Calculated properties

## orthorhombic Cu2GeSe3 (Imm2), r2SCAN structure, axes a < c < b
r2SCAN + Boltzmann transport with a constant mean free path results
remark: this method missed its lab check; it has a gap, or nearly one, in some functional, so may be no metal; a component's sign depends on the scattering that is assumed; so anisotropic that a polycrystal's value can lie far from the mean
normal Hall coefficient at 295 K (low field along a, negative for n-type conduction): -93.8 ×10⁻¹⁰ m³/C
295 K ordinary Hall coeff. (low field, B along b, − for electrons, + for holes): 56.0 ×10⁻¹⁰ m³/C
low-field ordinary Hall coefficient R$_{H}$ at 295 K for B ∥ c: -88.7 ×10⁻¹⁰ m³/C
direction-averaged ordinary low-field Hall coefficient R$_{H}$ at 295 K (negative for electrons): -42.2 ×10⁻¹⁰ m³/C

## hydrogen-covered silicon (001)-2×1 surface with its in-plane lattice parameter changed by −1.5%, reaction H* + H* → H2(g) (recombinative desorption; both atoms leave one Si atom) with both atoms from the first of two neighbouring top atoms that aren't dimerised (SiH-H and SiH-H), cell cross-section 2.29 nm² parallel to the surface
rev-vdW-DF2//r2SCAN+rVV10 results
remark: not checked against measurements
energy change of reaction, final state = separated products: 1.46 eV
ΔE$_{rxn}$ (adsorbed products, before desorption): 1.41 eV
energy needed to release the adsorbed product into the gas phase: 0.05 eV

## the reaction CH3F* → CH3* + F* on Al-terminated RuAl(100)
RPBE//rev-vdW-DF2 results
remark: a structure isn't fully relaxed
E$_{a}$ from the adsorbed reactant: 0.35 eV
energy of the activated complex relative to the reactant in the gas phase: 0.39 eV

## clean β2(2×4) reconstruction of GaAs(001), reaction 2 As (top layer) → As2(g) + a dimer vacancy (desorption of a group V dimer) at the two atoms of one dimer (bare As and bare As), outermost-layer dimer, 2.55 nm² slab cell
ωB97M-V//r2SCAN+rVV10 results
remark: not checked against measurements; for the first to leave a perfect terrace; no saddle was found
ΔE‡: 3.50 eV

## Si(CH$_{3}$)$_{3}$(OC(CH$_{3}$)(CHC(CH$_{3}$)(O)))* → Si(CH$_{3}$)$_{2}$(OC(CH$_{3}$)(CHC(CH$_{3}$)(O)))* + CH$_{3}$* on the Ir(111) surface
rev-vdW-DF2 results
remark: this method missed its lab check
E$_{a}$ from the adsorbed reactant: 1.18 eV
energy of the activated complex relative to the reactant in the gas phase: -1.03 eV

## amorphous SiO$_{2}$ with 4.1 OH/nm², tetrakis(dimethylamido)titanium adsorbed on a full inhibitor layer of bis(dimethylamino)dimethylsilane (bound by SiMe2(NMe2)2 + H* → SiC4H12N* + C2H7N; 2.1 per nm²), less one molecule per cell,, 10 Pa gas pressure, 1.45 nm² cell
transition-state theory on ωB97M-V//r2SCAN+rVV10 results
remark: not checked against measurements; one patch of a glass that a learned potential made; the reference layer relaxed to a lower form; the slab has a lower form; with estimated vibrations
log10(equilibrium coverage) of the molecularly adsorbed species at 250 °C, as a fraction of sites and with reactions neglected: -7.6

## the gas-phase dissociative electron attachment e⁻ + Mo(C2H4)(CO)3 → Mo(C2H4)(CO)2⁻ + CO
ωB97M-V//ωB97X-D3(BJ) results
remark: not checked against measurements
thermochemical onset at 0 K: 0.78 eV

## amorphous In-Ga oxide (In:Ga = 1:1), O atom (bonded to 1 In and 2 Ga; 3.80 Å from the defect) at an O vacancy holding one H (charge -1; as H on metal; the missing O was bonded to 3 In and 1 Ga; nearest metals In at 2.0 Å, Ga at 2.1 Å, In at 2.2 Å, In at 2.4 Å and Ga at 3.2 Å)
r²SCAN results
remark: not checked against measurements; a learned potential made the glass; it may ionize in a larger cell; metals trap two of the electrons, and in HSE06 such forms are almost never as stable as charge +1; without the cell's charged background, about 0.2 eV higher per unit of positive charge; with the core hole its sign may differ
O 1s XPS binding energy shift (initial-state approximation) referenced to the mean of all O sites in the defect-free film: -0.05 eV
O 1s binding energy shift without final-state effects, relative to the same atom in the absence of the defect: -0.25 eV

## single Mn atom on freestanding 1H-phase NbS$_{2}$ monolayer with two S vacancies on opposite faces at nearest sites
RPBE on rev-vdW-DF2 geometries results
remark: the same calculation in r2SCAN+rVV10 missed its lab check
E$_{b}$ at the lowest-energy site, relative to the free atom (positive = bound): 3.02 eV
saddle-point energy for permeation relative to the free atom: -0.85 eV
energy at the global minimum site vs. adatom on the pristine sheet: 0.37 eV
transition-state energy of through-layer migration, adatom on the pristine layer as reference: 2.54 eV

## amorphous In-Zn oxide (In:Zn = 1:3), O atom (neighbours In at 2.05 Å (which has 4 O), Zn at 2.12 Å (4 O), Zn at 2.14 Å (5 O), Zn at 2.19 Å (5 O); 2.74 Å from the defect) at an O vacancy (charge 0; the missing O was bonded to 1 In and 3 Zn; nearest metals In at 1.7 Å, Zn at 1.8 Å, Zn at 1.9 Å, Zn at 2.3 Å and Zn at 3.4 Å)
r2SCAN ΔSCF results
remark: not checked against measurements; a learned potential made the glass
O 1s BE shift vs. mean O BE of the defect-free film: 0.09 eV

## one Si atom on free-standing monolayer h-BN with a single N vacancy, the relaxed defect's two sides differ, and one is called the upper
transition-state theory on RPBE-D3(0) on r2SCAN+rVV10 geometries results
remark: not checked against measurements; only between two bound sites, not for getting free; leaving the opening costs more; rough, by a factor of ten or more; no tunnelling
log10 of the rate of crossing the barrier through the sheet in s⁻¹ (from where it lands from above, 25 °C): -38.0
log10 of the rate of crossing the barrier through the sheet in s⁻¹ (from where it lands from above, 400 °C): -9.7

## clean TiN(100) surface, reaction Ru(EtCp)2 → Ru(EtCp)* + EtCp* (Ru(EtCp)2 = bis(ethylcyclopentadienyl)ruthenium), cell footprint 1.16 nm²
optB88-vdW//r2SCAN+rVV10 results
remark: not checked against measurements
reaction energy to the adsorbed products, relative to the separated reactants: -1.95 eV

## Si$_{2}$N$_{2}$O glass, one N2 molecule, most favorable site in one cell, center to nearest glass atom 2.62 Å before insertion, shortest contact after insertion 2.55 Å for N–O
rev-vdW-DF2 on r2SCAN+rVV10 geometries results
remark: not checked against measurements; a learned potential made the glass; for the intact gas, which may also react with the glass
solution energy E$_{sol}$ (gas-phase reference, negative = bound): 0.28 eV

## fragmentation of an isolated GeCl$_{2}$(OH) molecule into GeCl$_{2}$⁻ and OH upon electron attachment
B2GP-PLYP-D3(BJ)//ωB97X-D3(BJ) results
remark: not checked against measurements
thermochemical onset at 0 K: 0.79 eV

## HfSiO4 (I41/amd), vacancy of O, net spin 0 μB at charge +2 and 1 μB at charge +1
HSE results
remark: one charge is never the lowest (negative U); one vibration describes it poorly; such values missed their lab check
Huang–Rhys factor in charge state +2, starting from the geometry of charge state +1: 38
effective harmonic phonon energy of the q = +2 potential energy curve in the +2/+1 configuration coordinate diagram: 68 meV
Huang–Rhys factor in charge state +1, starting from the geometry of charge state +2: 46
effective harmonic phonon energy of the q = +1 potential energy curve in the +2/+1 configuration coordinate diagram: 43 meV
photoluminescence linewidth at 0 K for recombination of a conduction-band electron with the defect in charge state +2: 0.41 eV
free-to-bound emission linewidth at 0 K (hole capture in charge state +1): 0.56 eV

## amorphous In-Ga-Zn oxide (In:Ga:Zn = 4:1:1), In atom (neighbours O at 2.14, 2.18, 2.18, 2.24 and 2.36 Å; H at 1.89 Å; nearest metal Zn at 3.14 Å; 1.89 Å from the defect) at interstitial H (charge -1; as H on metal; nearest metals In at 1.9 Å, Zn at 2.0 Å, In at 2.0 Å, Ga at 3.2 Å and In at 3.5 Å)
r2SCAN ΔSCF results
remark: not checked against measurements; a learned potential made the glass; usually not the lowest form at this charge; without the cell's charged background, about 0.2 eV higher per unit of positive charge
In 3d BE shift vs. mean In BE of the defect-free film: -0.16 eV

## RhSi (Pnma), (1 1 1) surface, outer planes as cut: Rh/Rh/Si/Rh at depths of 0.0/0.2/1.1/1.2 Å, axes: 5.6 × 3.1 × 6.4 Å
RPBE//rev-vdW-DF2 results
remark: not checked against measurements
work function φ: 4.28 eV

## amorphous Ga2O3, Ga atom (neighbours O at 1.82, 1.85, 1.86 and 1.91 Å; nearest metal Ga at 3.01 Å; 4.0 Å from the defect) at an O vacancy holding one H (charge 0; as H on metal; the missing O was bonded to 3 Ga; nearest metals Ga at 1.8 Å, Ga at 2.0 Å, Ga at 2.6 Å, Ga at 2.7 Å and Ga at 3.0 Å)
HSE06 on r2SCAN geometries results
remark: not checked against measurements; a learned potential made the glass; it may ionize in a larger cell; this method's Ga and In couplings were 30 to 70% too small in two measured radicals; the isotropic part lacks core polarization; this form is never the stable one in HSE06
⁶⁹Ga Fermi-contact hyperfine constant: 125 MHz
smallest-magnitude principal component of the ⁶⁹Ga HFC tensor: 122 MHz
⁶⁹Ga hyperfine coupling A$_{yy}$ (intermediate-magnitude principal value): 123 MHz
⁶⁹Ga HFC tensor principal value of greatest magnitude: 128 MHz

## InGaZnO$_{4}$ in the amorphous phase, O atom (bonded to 2 In and 1 Ga; 3.93 Å from the defect) at an O vacancy (charge +2; the missing O was bonded to 1 Ga and 2 Zn; nearest metals Zn at 1.9 Å, Ga at 2.1 Å, Zn at 2.6 Å, Zn at 2.8 Å and Zn at 3.3 Å)
LAK on r2SCAN geometries results
remark: such values missed their lab check; a learned potential made the glass
¹⁷O quadrupolar coupling constant C_Q: 5.03 MHz

## interstitial H in amorphous In-Ga-Zn oxide (In:Ga:Zn = 1:3:2), 168-atom sample no. 6
HSE06 + transition-state theory with r2SCAN prefactors results
remark: a learned potential made the glass; the activation energy is too high, to judge by measurements
log₁₀(D / cm² s⁻¹) in charge state +1 at 100 °C: -16.3
log₁₀(D / cm² s⁻¹) in charge state +1 at 200 °C: -12.9
log₁₀(D / cm² s⁻¹) in charge state +1 at 300 °C: -10.7
log₁₀(D / cm² s⁻¹) in charge state +1 at 400 °C: -9.2

## gas-phase reaction [BaMe2]2 → 2 BaMe2
a collision-limit estimate on ωB97M-V//PBE0-D3(BJ) results
remark: not checked against measurements
upper-limit estimate of log10(k$_{∞}$ / s⁻¹) at T = 200 °C: -2.4
upper-limit estimate of log10(k$_{∞}$ / s⁻¹) at T = 300 °C: 1.4
upper-limit estimate of log10(k$_{∞}$ / s⁻¹) at T = 400 °C: 4.1

## LuRh (Pm-3m), r2SCAN structure
LAK + Boltzmann transport with a constant mean free path results
remark: not checked against measurements
transverse ordinary magnetoresistance Δρ/ρ$_{0}$ (three-axis mean, B × mean free path = 100 T·nm): 3.5 %
transverse ordinary magnetoresistance Δρ/ρ$_{0}$ (three-axis mean, B × mean free path = 1000 T·nm): 66 %
three-axis-averaged longitudinal orbital magnetoresistance at Bλ = 100 T·nm: 0.30 %
three-axis-averaged longitudinal orbital magnetoresistance at Bλ = 1000 T·nm: 3.6 %

## a free-standing (101) film of 3 cation layers cut from tetragonal (P42/nmc) ZrO2, indexed on a 3.6 × 3.6 × 5.2 Å cell, with 4 H2O taken up on each face per 45 Å² cell
one-shot HSE06 on r2SCAN+rVV10 orbitals and geometries results
remark: not checked against measurements; sensitive to the arrangement of H; the k-mesh can miss a band edge
EA (bulk band edge, mean of both faces): 0.84 eV

## amorphous Al$_{2}$O$_{3}$ with 7.2 OH/nm², Mo(CO)6 adsorbed on a full inhibitor layer of methanethiol (bound by MeSH + OH* → CH3S* + H2O; 4.5 per nm²), cell footprint 1.11 nm²
transition-state theory on optB88-vdW//r2SCAN+rVV10 results
remark: not checked against measurements; one patch of a glass that a learned potential made; the slab has a lower form; with estimated vibrations
Arrhenius parameter E$_{a}$ of molecular desorption at 250 °C: 0.71 eV
150 °C rate constant for desorption as the intact molecule, as log10(k/s⁻¹): 8.0
250 °C rate constant for desorption as the intact molecule, as log10(k/s⁻¹): 9.6
350 °C rate constant for desorption as the intact molecule, as log10(k/s⁻¹): 10.7

## otherwise clean Ge (001)-2×1 surface with −1.5% in-plane lattice strain, reaction PH2* → PH* + H* (decomposition of an adsorbed fragment; the group's H moves to a surface Ge atom that is two bonds from its site, and its P atom bonds to a surface Ge atom that is two bonds from its site) at the two atoms of one dimer (Ge-PH2 and Ge-H), cell cross-section 2.48 nm² parallel to the surface
transition-state theory on rev-vdW-DF2//r2SCAN+rVV10 results
remark: r2SCAN+rVV10 missed its lab check on barriers; a state with two lone dangling bonds may have a lower, spin-polarized form; its electronic state is in doubt; the path was followed in a higher electronic state
log10 of the rate coefficient for crossing the barrier, in s⁻¹, at 300 °C: 2.3
log10 of the rate coefficient for crossing the barrier, in s⁻¹, at 400 °C: 3.9
log10 of the rate coefficient for crossing the barrier, in s⁻¹, at 500 °C: 5.1

## SiO2 on Si0.75Ge0.25(110) strained to Si, Si dangling bond (backed by three Si, a centre of the Pb family) near the interface, 0.9 Å into the Si0.75Ge0.25 from interface 1, total charge 0, reaction: Si• + H2O → Si-OH + H
RPBE + transition-state theory with a kT/h prefactor results
remark: one path at one site in one model; the bonds that change differ from those named; the released atom ends up bonded, not free; not checked against measurements
base-10 logarithm of the reverse rate constant (s⁻¹) including zero-point energy at 125 °C: 7.0
base-10 logarithm of the reverse rate constant (s⁻¹) including zero-point energy at 400 °C: 9.7

## extra Lu atom adsorbed on the terminating Lu/Si layer of CrB-type LuSi(001), ideal bulk termination
RPBE results
remark: the same calculation in r2SCAN missed its lab check on pure metals' adatoms; this ideal face wouldn't be stable in equilibrium
migration barrier along [100]: 1.42 eV
E$_{a}$ of diffusion ∥ [100], formation energy included, stoichiometric crystal at 300 °C: 2.87 eV
migration barrier perpendicular to [100]: 1.42 eV
activation energy for diffusion perpendicular to [100] (formation + migration), stoichiometric crystal at 300 °C: 2.87 eV

## breakup of adsorbed Al(N(CH$_{3}$)$_{2}$)F into surface-bound AlF and N(CH$_{3}$)$_{2}$ fragments on the Al/Ir-terminated (110) face of IrAl
RPBE//rev-vdW-DF2 results
remark: this method puts whole depositions too far uphill
reaction energy at infinite separation of the adsorbed species: 0.60 eV

## Ag at the Σ3 (111)[1-10] symmetric tilt grain boundary (coherent twin) in fcc Cu, substituting for Cu, 6.02 solute atoms per nm²
LAK + Landauer transport results
remark: the same calculation in r2SCAN missed its lab check on pure metals' clean boundaries; the solute hardly binds there; the solute's site lies off the boundary plane; may not be converged
excess specific resistance relative to the clean boundary: 0.0626 fΩ m²
specific resistance (resistance × area): 0.0883 fΩ m²
R̄: 8.96 %
Landauer–Büttiker conductance per unit area: 1.015 ×10¹⁵ S/m²

## 16-formula-unit anatase TiO$_{2}$ cell containing 1 Sr_Ti and 1 oxygen vacancy (V_O), lowest-energy config. found, stress = 0, SG Pm, ideal anatase axes a ≤ b
PBEsol on r2SCAN+rVV10 geometries results
remark: not checked against measurements
average Born effective charge of Ti along the a axis: 6.19 e
mean titanium dynamical effective charge along the b axis: 5.94 e
mean Born effective charge Z*$_{cc}$ of Ti: 5.45 e
average Born effective charge of Sr along the a axis: 2.86 e
mean strontium dynamical effective charge along the b axis: 2.24 e
mean Born effective charge Z*$_{cc}$ of Sr: 2.81 e

## decomposition of adsorbed Si$_{2}$H$_{6}$ to adsorbed SiH$_{3}$SiH$_{2}$ and adsorbed H on silicon-terminated tetragonal MoSi$_{2}$(112) with 16.9 extra silicon atoms preadsorbed per square nanometer, 1.24 nm² of surface per periodic cell
harmonic transition-state theory on RPBE//rev-vdW-DF2 results
remark: the surface itself rearranges; the layer rearranges into a lower form than its reference; the layer has a lower arrangement that the search missed; counts from the reactant's rearranged layer
common logarithm of the rate constant of the back reaction in s⁻¹ per site, at 300 °C and unit coverages: -1.2

## V_O near the GeO$_{2}$/Ge(001) interface, 0.6 Å into the amorphous GeO2 from interface 1, total charge 0, reaction: Ge-Ge + HF → Ge-F + H-Ge
r²SCAN results
remark: one path at one site in one model; the bonds that change differ from those named; may include a change elsewhere in the stack; the products have a lower arrangement; not checked against measurements
barrier height for the reverse reaction: 1.65 eV
energy change of the reaction (products minus reactants): -0.70 eV